{"formula": "orthorhombic Na2WO2F4", "sg": "Pbcn, #60", "xc": "r2SCAN", "rigidity modulus [GPa]": 17.8, "E [GPa]": 46.5, "Poisson coefficient": 0.31, "ρ_calc [g/cm3]": 4.52, "bulk modulus [GPa]": 40.7, "universal anisotropy index A^U": 0.24}
{"formula": "triclinic C20H15NO3", "sg": "P-1, #2", "xc": "r2SCAN+rVV10", "E_above_hull [meV/atom]": 175, "cohesive energy (E_coh) [eV/atom]": 5.35, "ρ_calc [g/cm3]": 1.44}
{"formula": "C2H9N5O7", "sg": "P-1", "xc": "r2SCAN+rVV10 shifted to the HSE06 gap", "refractive index for 589 nm light polarised at an angle of 33° to the a-axis": 1.51, "refractive index n for 589 nm light polarised at 40° to the c axis": 2.06, "RI at 589 nm (vibration direction 43° from b)": 2.15}
{"formula": "orthorhombic EuCrH5", "sg": "Pnma, #62", "xc": "r2SCAN", "plasma frequency [eV]": 1.03, "root-mean-square Fermi velocity [×10⁵ m/s]": 2.30, "resistivity–mean free path product (ρλ) [×10⁻¹⁶ Ω m²]": 134, "ω_p,min [eV]": 0.72, "largest principal plasma frequency [eV]": 1.20, "resistivity–mean free path product along the best axis [×10⁻¹⁶ Ω m²]": 97.2}
{"formula": "monoclinic Rb2Zn3F8", "sg": "C2/m, #12", "xc": "r2SCAN", "effective mass of electrons along the crystallographic b axis [m0]": 0.51, "electron effective mass along [001] [m0]": 0.52, "effective mass of electrons normal to the (100) plane [m0]": 0.61}
{"formula": "monoclinic Mg16ZnAl12", "sg": "Cm, #8", "xc": "r2SCAN", "mean Bader atomic volume of magnesium [Å³]": 8.1, "mean Bader atomic volume of zinc [Å³]": 28.5, "mean Bader atomic volume of aluminum [Å³]": 33.9}
{"formula": "monoclinic Mn4Nb2O9", "sg": "Cc, #9", "xc": "r2SCAN+U", "shortest Nb–O bond length [Å]": 1.86, "shortest Mn–O bond length [Å]": 2.07}
{"formula": "tetragonal CsAgCl3", "sg": "I4/mmm, #139", "xc": "r2SCAN+rVV10", "mean Bader charge on cesium atoms [e]": 0.87, "mean Bader charge on silver atoms [e]": 0.83, "mean Bader charge on chlorine atoms [e]": -0.57}
{"formula": "rhombohedral Sn2(SO4)3", "sg": "R-3, #148", "xc": "r2SCAN", "O 2p orbital occupancy per atom": 4.9, "occupied O 2p band center relative to the valence band maximum [eV]": -3.70}
{"formula": "orthorhombic Ra3PbS4", "sg": "Pmmm, #47", "xc": "r2SCAN+rVV10", "valence-band separation E_v1 − E_v2 [eV]": 0.19}
{"formula": "tetragonal Mg6ZnIn2", "sg": "P4_2/mnm, #136", "xc": "r2SCAN", "absolute value of the nuclear quadrupole coupling constant of indium [MHz]": 56.5, "maximum indium nuclear quadrupole resonance (NQR) frequency [MHz]": 9.41}
{"formula": "monoclinic copper barium tin sulfide", "sg": "C2, #5", "xc": "r2SCAN", "mean Bader charge on barium atoms [e]": 1.53, "mean Bader charge on copper atoms [e]": 0.46, "mean Bader charge on tin atoms [e]": 1.54, "mean Bader charge on sulfur atoms [e]": -1.00}
{"formula": "tetragonal Ti4RhPd3", "sg": "P4/mmm, #123", "xc": "r2SCAN", "stiffness matrix element C11 [GPa]": 283, "stiffness matrix element C12 [GPa]": 83.8, "stiffness matrix element C13 [GPa]": 142, "stiffness matrix element C33 [GPa]": 258, "stiffness matrix element C44 [GPa]": 74.5, "stiffness matrix element C66 [GPa]": 33.3}
{"formula": "orthorhombic SrGa2AlGe", "sg": "Imm2, #44", "xc": "r2SCAN", "400–700 nm absorption cross section per volume of a sphere in water in the small-particle limit [μm²/μm³]": 11, "700–1350 nm absorption cross section per volume of a sphere in water in the small-particle limit [μm²/μm³]": 3.6}
{"formula": "orthorhombic CaNiOs2O8", "sg": "Cmmm, #65", "xc": "r2SCAN+U", "plasma frequency [eV]": 2.12, "root-mean-square Fermi velocity [×10⁵ m/s]": 2.75, "resistivity–mean free path product (ρλ) [×10⁻¹⁶ Ω m²]": 33.3, "ω_p,min [eV]": 0.71, "largest principal plasma frequency [eV]": 3.00, "resistivity–mean free path product along the best axis [×10⁻¹⁶ Ω m²]": 19.8}
{"formula": "monoclinic Mg3In4Ga2", "sg": "C2/c, #15", "xc": "r2SCAN", "V/N [Å³ per atom]": 22.5}
{"formula": "Ti2CuGa3", "sg": "Cm", "xc": "r2SCAN", "formation energy from the elements [eV/atom]": -0.41}
{"formula": "rhombohedral Ti2Fe3Ge", "sg": "R-3m, #166", "xc": "r2SCAN", "formation energy from the elements [eV/atom]": -0.36}
{"formula": "orthorhombic PbB5O7F3", "sg": "Cmc2_1, #36", "xc": "r2SCAN", "stiffness matrix element C44 [GPa]": 9.7, "stiffness matrix element C55 [GPa]": 89.4, "stiffness matrix element C66 [GPa]": 8.4}
{"formula": "monoclinic rubidium polyphosphate", "sg": "P2_1/c, #14", "xc": "r2SCAN shifted to the HSE06 gap", "direct absorption onset at α = 1 μm⁻¹ [eV]": 7.84, "calculated onset energy in excess of the band gap E_g [eV]": 1.04, "direct absorption onset at α = 10 μm⁻¹ [eV]": 8.88, "coefficient of direct absorption for 589 nm light [per μm]": 0.00, "ideal solar conversion efficiency of a 0.5 micron thick PV cell without phonon-assisted absorption [%]": 0.0}
{"formula": "TiMnAl2", "sg": "P4/mmm", "xc": "r2SCAN", "stiffness matrix element C11 [GPa]": 193, "stiffness matrix element C12 [GPa]": 40.4, "stiffness matrix element C13 [GPa]": 79.1, "stiffness matrix element C33 [GPa]": 121, "stiffness matrix element C44 [GPa]": 122, "stiffness matrix element C66 [GPa]": 65.1}
{"formula": "orthorhombic CaAl", "sg": "Cmcm, #63", "xc": "r2SCAN", "unscreened Drude plasma energy [eV]": 4.28, "lowest of the three principal unscreened plasma energies [eV]": 2.45, "lowest plasmon frequency [eV]": 11.71, "plasmonic figure of merit −ε′/ε″ at 633 nm": 0.56, "solar-weighted absorptance of an optically thick sample [%]": 38, "T_vis of a 10 nm film [%]": 34}
{"formula": "orthorhombic NpAmO3", "sg": "Pnma, #62", "xc": "r2SCAN+U", "V/N [Å³ per atom]": 15.7}
{"formula": "monoclinic Sr6Ga2N", "sg": "P2_1/c, #14", "xc": "r2SCAN", "V/N [Å³ per atom]": 34.0}
{"formula": "monoclinic RbSnClF2", "sg": "Cm, #8", "xc": "HSE06", "calculated band-gap energy [eV]": 4.48}
{"formula": "triclinic CoC8O4F4·4H2O", "sg": "P-1, #2", "xc": "r2SCAN+U+rVV10", "E_above_hull [meV/atom]": 202, "ρ_calc [g/cm3]": 2.27}
{"formula": "hexagonal Y3AgAl3Ge2", "sg": "P-62m, #189", "xc": "r2SCAN", "wavelength of the dip in R(λ) [nm]": 510, "reflectance at the dip minimum [%]": 50}
{"formula": "monoclinic MnSb2Se4", "sg": "C2/m, #12", "xc": "r2SCAN+rVV10", "in-plane m_e* [m0]": 0.30, "m_e* (DOS) [m0]": 0.69, "N_C (300 K) [per cm³]": 1.4e+19, "CB1–CB2 separation within the CBM spin channel [eV]": 0.00, "hole mass [m0]": 0.98, "effective mass of holes within the layers [m0]": 0.70}
{"formula": "RbZrVF7", "sg": "Cmcm", "xc": "r2SCAN+U", "effective mass of electrons along the crystallographic b axis [m0]": 39, "electron effective mass along [001] [m0]": 43}
{"formula": "tetragonal Ca4SnS5", "sg": "I4, #79", "xc": "r2SCAN+SOC", "spin-splitting energy ΔE (VB) [meV]": 0.00, "spin-splitting energy ΔE (CB) [meV]": 0.00}
{"formula": "CaMgAl3", "sg": "I-4m2", "xc": "r2SCAN", "intensity reflection coefficient at 450 nm [%]": 65, "intensity reflection coefficient at 550 nm [%]": 59, "intensity reflection coefficient at 633 nm [%]": 60, "intensity reflection coefficient at 650 nm [%]": 59}
{"formula": "orthorhombic LuMn2", "sg": "Cmcm, #63", "xc": "r2SCAN", "total magnetic moment per atom [Bohr magnetons per atom]": 0.01}